Calculated properties

CH3CH2OH* on cod-precovered Ru(0001) (1.3 cod/nm²), 1.59 nm² cell, cod: 1,5-cyclooctadiene; rev-vdW-DF2 (remark: this method missed its lab check on clean surfaces); E_ads (negative if bound): -0.69 eV
hexafluorobutadiene adsorbed on Si(111), with one Cl on each top Si atom, molecularly adsorbed at 0.87 per nm²; ωB97M-V//r²SCAN+rVV10 (remark: not checked against measurements); adsorption energy E_ads (negative = exothermic): -0.33 eV